Simulation summary

* fluorinated m-HfO2(-111) with 18.3 F/nm², top Hf atom (originally bonded to 6 F; already out on the surface, 6.3 Å from its lattice site) carrying 1 N2H4, after surface restructuring, in a cell of 1.31 nm²: r2SCAN+rVV10 (remark: the surface has many rebuilt forms, and lower ones may exist; the surface is metastable, as it has a lower form) Bader charge of the Hf atom 2.83 e, Q_Bader(ligands, total) 0.17 e, Hf atom outward displacement -0.57 Å, minimum bond length of the Hf atom to the surface 2.12 Å, number of remaining Hf–surface bonds 4
* chlorinated m-HfO2(-111) with 9.2 Cl/nm², top Hf atom (originally bonded to 4 O and 3 Cl) carrying 3 SCH3 (the surface has 3 Cl fewer), periodic surface cell, 1.31 nm² in area: r2SCAN+rVV10 (remark: includes the strain of a crowded layer) Bader charge of the Hf atom 2.42 e, Q_Bader(ligands, total) -1.67 e, Hf atom outward displacement 2.37 Å, minimum bond length of the Hf atom to the surface 2.11 Å, number of remaining Hf–surface bonds 1
* HfF4(100) with one added HfF4 unit, added Hf atom (originally bonded to 6 F) carrying 4 Br (the surface has 4 F fewer), 1.52 nm² cell: r2SCAN+rVV10 (remark: a state may be metastable) Bader charge of the Hf atom 2.41 e, Q_Bader(ligands, total) -2.21 e, Hf atom outward displacement 0.84 Å, minimum bond length of the Hf atom to the surface 2.16 Å, number of remaining Hf–surface bonds 2